Computed values

Ti5Sn4 in P63/mcm by DFT-PBEsol => magnetization M 0.00 μ_B/atom